Simulation summary

Compound; Case; Method; Remark; Base-10 logarithm of the per-site reverse rate constant in s⁻¹ at 300 °C and unit coverages
HCl(ads) → Cl(ads) + H(ads) on Mo(110) with 8.9 Cl atoms per nm² preadsorbed; in-plane cell area 1.12 nm²; harmonic transition-state theory on RPBE//rev-vdW-DF2; "the layer rearranges into a higher form than its reference, and a lower one may exist; the barrier may be too high, as the path starts above the reactants' lowest state"; 5.5
SiH3* → SiH2* + H* on Ru(0001); -; harmonic transition-state theory on RPBE//rev-vdW-DF2; -; 12.2